First-principles data

Q: What does r2SCAN + spin-orbit coupling give for BaAg2Cs2Cl6 (space group C2/m, #12)?
A: The spin splitting ΔE_VB is 0.00 meV, the linear spin-splitting coefficient for holes is 0.00 eV Å, the conduction-band spin splitting is 0.00 meV and the conduction-band spin-splitting constant α is 0.00 eV Å.